First-principles data

[ωB97M-V/SMD//B3LYP-D4] the aqueous oxidation of the Ge-Ge bond of Ge(GeH3)(OH)2-GeH3 (a cluster model of germanium) by H2SO5, 3 further explicit waters, etchant at 1 mol/L, its parts already together, multistep oxidation (remark: this method missed its lab check; probably too high, as this functional overestimates saddles with a long O-O bond): electronic energy of the second transition state relative to the separated reactants (2 Ge-O bonds form, Ge-Ge breaks, O-O breaks and 2 H transfers) = 50.2 kJ/mol
[ωB97M-V/SMD//B3LYP-D4] Zr(OH)3-NH2 + HCl reaction in water (Zr–N cleavage, cluster model of an oxidized Zr nitride surface), 3 extra explicit H2O, [preassociated etchant] = 1 M, via initial coordination of the entering group to the metal (remark: this method missed its lab check; includes the metal's uptake of water; the metal may hold too few waters): electronic energy of the second transition state relative to the separated reactants (Zr-O forms and Zr-N breaks) = -149.7 kJ/mol
[ωB97M-V/SMD//B3LYP-D4] oxidation of edge-site Si(OH)-H at its Si-H bond on a Si₁₀ cage cluster capped with H (a model of the silicon (100) surface) by H2O2 in the presence of NH3 in water, 3 more explicit waters, c(etchant) = 1 mol/L, etchant preassembled, oxidation in multiple steps (remark: this method missed its lab check; probably too high, as this functional overestimates saddles with a long O-O bond): ΔE_TS2 vs. isolated reactants, H-O formation + Si-H scission + O-O scission + H transfer = 14.2 kJ/mol
[ωB97M-V/SMD//B3LYP-D4] the aqueous cleavage of the Ge-Se bond of GeH2(OH)-SeGeH3 (a cluster model of GeSe) by acid hydrolysis with H3O⁺, 3 further explicit waters, etchant at 1 mol/L, associative path (remark: this method missed its lab check; the vibrations don't confirm a saddle; probably too high, as the hydronium must stay beside the bond): second-transition-state electronic energy ΔE measured from the isolated reactants (Ge–O bond making) = 42.1 kJ/mol
[ωB97M-V/SMD//B3LYP-D4] HF2⁻-mediated Si–Ge bond scission in the SiGe model cluster Si(GeH3)(OH)F-GeH3 in water, with 3 extra explicit water molecules and 1 M etchant, via an associative route (remark: this method missed its lab check; the vibrations don't confirm a saddle): electronic energy of TS2 (Si-Ge bond cleavage) relative to the separated reactants = -24.7 kJ/mol